Calculated properties

According to r2SCAN+rVV10, SiGe5N8 in I-4 (remark: doubtful: it includes the strain energy of another functional's geometry) has an energy of formation of -0.4 eV/atom.